1. gaseous SiMeCl2, name: dichloro(methyl)silicon: G0W0@ωB97X-D3(BJ)//ωB97X-D3(BJ) (remark: not checked against measurements) vertical ionization energy from occupied level 13 (counted from the HOMO, degenerate levels as one) 25.1 eV, vertical ionization energy from occupied level 14 (counted from the HOMO, degenerate levels as one) 25.9 eV
2. hydroxyl-covered α-Al2O3(1-102) bearing 4.1 bridging and 4.1 terminal OH per nm², surface Al atom (bonded to 5 O, and to C of the adsorbate; 1.6 Å below the adsorbate-free surface's top heavy atom) beside reacted AlMe3 (split into C2H6Al (on Al and O) and CH3 (on Al)), coverage 0.82 per nm²: PBEsol ΔSCF on r²SCAN+rVV10 geometries (remark: its lab check passed, but had no case like this; other products may be lower) binding energy offset of the aluminum 2p3/2 photoemission peak from the substrate's own peak 0.30 eV
3. gas-phase protolysis Ru(C2H5)Cp(CO)2 + HBr → RuCpBr(CO)2 + C2H6: transition-state theory with Eckart tunneling on ωB97M-V//ωB97X-D3(BJ) (remark: this method missed its lab check on rates) high-pressure-limit log₁₀(reaction efficiency per collision) at 100 °C -12.9, high-pressure-limit log₁₀(reaction efficiency per collision) at 200 °C -11.2, high-pressure-limit log₁₀(reaction efficiency per collision) at 300 °C -10.0, high-pressure-limit log₁₀(reaction efficiency per collision) at 400 °C -9.1
4. wurtzite GaN, pair made of substitutional P on the N site and a native N interstitial (P_N–N_i), charge 0, spin 1/2, about Cs symmetry, nucleus: P with 1 N at 1.61 Å and 4 Ga at 2.17 to 2.67 Å, part of the defect and with the most spin: DD-PBE0 on HSE06 geometries atomic spin population (Voronoi partitioning) 0.586 electrons
5. wurtzite AlN [P63mc], Ge on Al's site next to O on N's site, charge +1, spin 1/2, about Cs symmetry, nucleus: Al with 1 O at 1.84 Å and 3 N at 1.86 to 1.89 Å, 3.3 Å from the atom with the most spin: PBEsol on HSE06 geometries (remark: this charge is never the stable one) quadrupole coupling constant CQ(²⁷Al) 10.0 MHz, atomic spin population (Voronoi partitioning) 0.003 electrons
6. Ge-doped InN (P63mc, 6.25% of In sites substituted, 2.0×10²¹ cm⁻³), periodic array of neutral dopants, at the undoped r2SCAN lattice, no spin-orbit coupling: TASK on r²SCAN geometries (remark: not checked against measurements) change in VBM energy due to doping, with the host atom cores as reference -0.044 eV, spectral weight PKm(k) of the valence band edge state 84 %, Ge share of the VB edge 0.2 %, dopant-induced CB edge shift (host-core reference) -0.268 eV, remaining spectral weight at the bottom of the conduction band 94 %, Ge-projected weight of the conduction-band edge 5.1 %
7. (0001) surface of β-Si3N4 bearing 6.0 NH2 and 6.0 NH per nm², with 4.0 NH2 per nm² replaced by F, one impact of a neutral 25 eV Ar atom, incident along the normal, on a line that passes 1.43 Å from F 0.2 Å below the top and 1.64 Å from H 0.8 Å below the top, slab at 0 K, depths below the host's highest atom, negative above it: r²SCAN molecular dynamics (remark: one trajectory, not a mean) potential energy change at 277.3 fs 5.42 eV
8. a shorted capacitor of wurtzite ZnO (0001) between IrAl(110) electrodes, 8 cation planes thick, CsCl-type IrAl strained to fit the film, abrupt single-domain model: r²SCAN+rVV10 (remark: this method missed its lab check; the electrode is strained by up to 6.5%; an electrode reconstructed; a band edge is near the Fermi level in r2SCAN+rVV10, so carriers may spill into the film; includes any change in the interface's bonding) electron barrier with polarization pointing away from the electrode minus that with it pointing toward the electrode -0.39 eV, effective screening length λ_eff -0.020 Å
9. zinc-blende GaP [F-43m], O on P's site next to Si on Ga's site, charge +1, spin 1/2, about Cs symmetry, nucleus: Ga with 3 P at 2.33 to 2.36 Å, with the most spin, mean of 2 alike: r²SCAN on HSE06 geometries (remark: this charge is never the stable one) atomic spin population (Voronoi partitioning) 0.237 electrons
10. isolated Sn impurity on an outermost-layer site of the (100) surface of ferromagnetic Ni: r²SCAN+rVV10 on rescaled rev-vdW-DF2 geometries (remark: the same calculation in rev-vdW-DF2 missed its lab check on pure metals) E_sub(Sn_Ni), references solid α-Sn and FM solid Ni -1.82 eV, solute segregation energy (zero at the corresponding site 5.2 Å deep, negative where this site is more stable) -1.91 eV
11. beta-Ga2O3 [C2/m], Fe on Ga's site next to Zn on Ga's site, in its lowest form at each charge: HSE (remark: the spin is unsure; not checked against measurements) Ω_rel for q = +1 with EF at the valence-band maximum -0.9 Å^3, relaxation volume in charge state +1 with the Fermi level at the conduction band minimum 6.5 Å^3
12. single Au adatom at a close-packed step of fcc Co(100): transition-state theory on RPBE (remark: the same calculation in r2SCAN+rVV10 missed its lab check on barriers; only a scale, as the barrier is under 3 kT) hop frequency per pathway along the bottom of the step at 400 °C 1e+11 s⁻¹
13. 6-fold site of α-AlF3(01-12), ligand transfer F* + Sn(acac)2 → acac* + SnF(acac), which hands acac to a top Al atom (originally bonded to 6 F), 1.92 nm² cell: HSE06-D3(BJ)//r²SCAN+rVV10 (remark: not checked against measurements) adsorption energy before reaction (negative if bound) -1.65 eV, reaction energy with products still adsorbed, relative to the separated reactants -3.70 eV, ΔE_rxn (separated reactants → separated products, lowest-energy surface configuration found) -1.45 eV
14. [VO(C6H4O2)(H2O)3] in water, octahedral, doublet, ligand bound by 2 phenolic O; ligand, in any protonation state: catecholate: B3LYP-D4/C-PCM with 12 explicit outer waters mean V–O bond length to the ligand's phenol group 1.962 Å, average V=O bond length 1.604 Å, d_avg(V–OH₂) 2.180 Å, number of H-bonds donated by the solute to the outer waters 6, number of hydrogen bonds accepted from outer-sphere water molecules 5
15. the aqueous cleavage of the Si-O bond of Si(CH3)(OH)2-OSiH3 (a cluster model of a low-k organosilicate) by H3PO4, 2 further explicit waters, etchant at 1 mol/L, an alternative to the lowest path found, associative path: PBE0-D3(BJ)/SMD//B3LYP-D4 (remark: this method missed its lab check) maximum Gibbs energy rise from the reactants or any minimum to a later transition state at 25 °C 78.0 kJ/mol
16. baddeleyite (ZrO2), substitutional Ba on the Zr site (Ba_Zr), charge -1, spin 1/2, about C1 symmetry, nucleus: O with 2 Zr at 2.01 to 2.08 Å, 1 O at 2.05 Å and 1 Ba at 2.46 Å, 2.05 Å from the atom with the most spin: DD-PBE0 on HSE06 geometries (remark: this charge is never the stable one) ¹⁷O isotropic hyperfine coupling constant -60.9 MHz, anisotropic part b of the ¹⁷O hyperfine interaction (A∥ = a_iso + 2b) -73.7 MHz, ¹⁷O quadrupole coupling constant -6.65 MHz, atomic spin population (Voronoi partitioning) 0.440 electrons
17. rutile GeO2, substitutional Si on the Ge site (Si_Ge), neutral: HSE06 (partly with r²SCAN force constants) + T-matrix (remark: not checked against measurements) lowest resonant phonon-scattering frequency, sharp or broad, from the scattering phase shifts 6.3 THz
18. amorphous oxide with a metal composition of In:Ga:Zn = 3:1:1, Zn atom (bonded to 4 O at 1.92 to 2.02 Å), defect-free, quenched sample 5: r²SCAN (remark: such values missed their lab check; a learned potential made the glass) zinc-67 quadrupolar coupling C_Q -18.7 MHz, quadrupolar asymmetry parameter ηQ 0.34
19. initially clean buckled-dimer Si(100)-p(2×2) with 13.5 F atoms added per nm², one impact of a neutral 5 eV Cl atom, incident along the normal, aimed at a point 0.1 Å from the highest Si atom, on a line that passes 1.30 Å from F 0.8 Å above the top and 1.50 Å from F 0.6 Å above the top, slab at 0 K, at the moment of the greatest force on the projectile: RPBE on r²SCAN geometries (remark: not checked against measurements; one trajectory, not a mean) potential energy with respect to the substrate at rest and the projectile at infinite separation 1.90 eV
20. CuAl2 [I4/mcm, No. 140], Si_Cu-O_i pair, θ phase structure, 96-site supercell: PBEsol on rescaled r²SCAN geometries (remark: not checked against measurements; the lone Si has another site of nearly the same energy) maximum binding energy among the configurations examined (attraction positive) -0.001 eV
21. InGaZnO4 (amorphous), Ga atom (bonded to 4 O; 3.25 Å from the defect) at an O vacancy holding one H (charge -1; as H on metal; the missing O was bonded to 2 In, 1 Ga and 1 Zn; nearest metals In at 1.8 Å, Zn at 1.9 Å, Ga at 2.3 Å, In at 2.6 Å and Zn at 3.0 Å): r²SCAN (remark: not checked against measurements; a learned potential made the glass; it may ionize in a larger cell; metals trap two of the electrons, and in HSE06 such forms are almost never as stable as charge +1; without the cell's charged background, about 0.2 eV higher per unit of positive charge; with the core hole its sign may differ) initial-state chemical shift of the Ga 1s binding energy from its mean in the defect-free film -0.04 eV, initial-state Ga 1s core-level shift (CLS) from the same atom's binding energy in the pristine structure 0.03 eV
22. amorphous Ga-Zn oxide (Ga:Zn = 1:1), Ga atom (with a share of the trapped electrons; neighbours O at 1.87, 1.88 and 1.95 Å; nearest metal Zn at 2.39 Å; 1.68 Å from the defect) at an O vacancy (charge 0; the missing O was bonded to 2 Ga and 1 Zn; nearest metals Ga at 1.7 Å, Zn at 1.9 Å, Ga at 2.9 Å, Ga at 3.0 Å and Ga at 3.6 Å): r²SCAN ΔSCF (remark: not checked against measurements; a learned potential made the glass; includes a lasting rearrangement of the glass) Ga 2p chemical shift in binding energy, referenced to the average of all Ga sites in the defect-free film -0.42 eV
23. amorphous oxide with a metal composition of In:Ga:Zn = 3:1:2, Zn atom (bonded to 5 O; to 6 O without the defect; 3.45 Å from the defect) at an O vacancy holding one H (charge -1; as H on metal; the missing O was bonded to 1 In and 2 Zn; nearest metals Zn at 1.8 Å, Zn at 2.0 Å, In at 2.1 Å, In at 3.3 Å and Ga at 3.4 Å): r²SCAN (remark: such values missed their lab check; a learned potential made the glass; it may ionize in a larger cell; metals trap two of the electrons, and in HSE06 such forms are almost never as stable as charge +1) zinc-67 quadrupolar coupling C_Q 14.7 MHz, quadrupolar asymmetry parameter ηQ 0.25
24. m-HfO2(010) between two Mo(110) contacts (5.6 extra O/nm²), O atom (bonded to 1 Al at 2.06 Å and 3 Hf at 2.08 to 2.23 Å; bonded to the added Al; 4.4 Å into the monoclinic HfO2(010) from the electrode's outer plane) at Al on Hf's site (3.3 Å into the monoclinic HfO2(010) from the electrode's outer plane) in a stack: r²SCAN ΔSCF (remark: atoms' shifts narrowly missed their lab check; one small model of the interface; atoms move off their sites) O 1s binding energy shift with respect to the same atom without the defect -0.19 eV
25. gaseous Be(OH)2, name: dihydroxoberyllium: G0W0@ωB97X-D3(BJ)//ωB97X-D3(BJ) vertical ionization energy from occupied level 1 (counted from the HOMO, degenerate levels as one) 12.2 eV
26. bare tetragonal SrTiO3(001), TiO2-ended, ordered monolayer of the thiol C12H26S (R-SH → RS* + H*, R = dodecyl, H* on a surface anion), 3.3 molecules per nm², 1 per cell: r²SCAN+rVV10 on rev-vdW-DF2 geometries (remark: this kind of calculation missed its lab check; such changes were mostly too negative) surface-dipole contribution to the work function change on coating (vacuum-level step, no band bending) 0.36 eV
27. amorphous oxide with a metal composition of In:Ga:Zn = 1:1:2, O atom (bonded to 1 In, 1 Ga and 1 Zn; 3.72 Å from the defect) at an O vacancy (charge 0; the missing O was bonded to 2 In and 1 Ga; nearest metals Ga at 1.5 Å, In at 1.7 Å, In at 2.2 Å, Ga at 3.3 Å and Ga at 3.5 Å): r²SCAN (remark: not checked against measurements; a learned potential made the glass; with the core hole its sign may differ) initial-state chemical shift of the O 1s binding energy from its mean in the defect-free film -0.30 eV, initial-state O 1s core-level shift (CLS) from the same atom's binding energy in the pristine structure -0.41 eV
28. splitting of surface-bound SiH3OCH(CH3)2 into surface-bound SiH2OCH(CH3)2 and one hydrogen adatom on the silicon/titanium-terminated (131) face of C54 TiSi2 (a-axis shortest, c-axis longest): harmonic transition-state theory on rev-vdW-DF2 (remark: this method missed its lab check on barriers) log₁₀(k_−1/s⁻¹), reverse step, per site with θ = 1 for each reacting adsorbate, T = 300 °C 8.2, log10 of the reaction probability per incident gas molecule at 300 °C 0.0
29. initially bare ZrN(100), after replacing 1.2 N per nm² by 2 O each, removal of one surface atom as Zr(g), 0.84 nm² cell: r²SCAN+rVV10 (remark: not checked against measurements; an upper bound) energy cost of removal at the easiest site found, with any ligands abstracted from the surface 8.18 eV
30. NbN [Fm-3m, No. 225], in hydrostatic tension: RPBE (remark: not checked against measurements; in r2SCAN the structure is unstable, or nearly so, even before it's strained; earlier instabilities weren't tested) ideal hydrostatic tensile strength (first maximum of the true stress) 47.2 GPa, mean linear engineering strain at peak stress 16 %
31. gaseous BH(OH)2, name: dihydroxyborane: binary-encounter-Bethe (BEB) theory on G0W0 levels//ωB97X-D3(BJ) (remark: not checked against measurements) total electron-impact ionization cross section at 200 eV 4.98 Å², total electron-impact ionization cross section at 500 eV 3.08 Å², total electron-impact ionization cross section at 1000 eV 1.91 Å²
32. amorphous oxide with a metal composition of In:Ga:Zn = 2:1:3, In atom (with a share of the trapped electrons; neighbours O at 2.17, 2.25, 2.26 and 2.42 Å; nearest metal Zn at 2.65 Å; 3.68 Å from the defect) at an O vacancy holding one H (charge -1; as H on metal; the missing O was bonded to 3 In and 1 Zn; nearest metals In at 2.0 Å, In at 2.1 Å, Zn at 2.4 Å, Zn at 3.2 Å and Zn at 3.2 Å): HSE06 ΔSCF on r²SCAN geometries (remark: not checked against measurements; a learned potential made the glass; it may ionize in a larger cell; metals trap two of the electrons, and in HSE06 such forms are almost never as stable as charge +1; includes a lasting rearrangement of the glass; without the cell's charged background, about 0.2 eV higher per unit of positive charge) In 3d chemical shift in binding energy, referenced to the average of all In sites in the defect-free film -0.70 eV